Crystal, Symmetry, System, Functional, Result
CdAl4As4Se, R3m, "(11-20) slab, 8.1 Å film", DFT-r2SCAN, surface energy 0.7 J/m²
Cu2HfS3, P21/m, -, DFT-r2SCAN, lattice constant a 6.152 Å; lattice constant b 3.681 Å; lattice constant c 10.12 Å; density 5.840 g/cm³; mean distance to the nearest neighbour 2.303 Å; β of the conventional cell 94.22 °
Hf2CSb, R-3m, -, DFT-PBEsol, density of states within about 0.4 eV of the Fermi level 0.560 states/eV per atom
YB, Cmcm, -, DFT-HSE06, theoretical band gap 0.0 eV
RhSn2, I4/mcm, "(101) slab, 4.2 Å film", rev-vdW-DF2, density of states within about 0.2 eV of the Fermi level 0.658 states/eV per atom
Co3Ni, Pm-3m, "(111) slab, 4.0 Å film", DFT-PBEsol, density of states within about 0.2 eV of the Fermi level 1.166 states/eV per atom; spin polarisation near the Fermi level -70.11 %; largest spin moment on one atom 1.745 μB
Pt4Au, -, "thin (101)-oriented layer, about 10 Å thick ({531} on the underlying cubic axes), with Pd for the outermost Pt", DFT-PBEsol, mean distance to the nearest neighbour 2.669 Å; height between the outermost atoms 8.947 Å; distance from a replaced site to the nearest atom of the rest of the film 2.635 Å
Bi2O2Te, I4/mmm, "O-site Se, 1 in 10", TPSSh, theoretical widest gap near the Fermi level 0.500 eV; theoretical gap between filled and empty levels 0.500 eV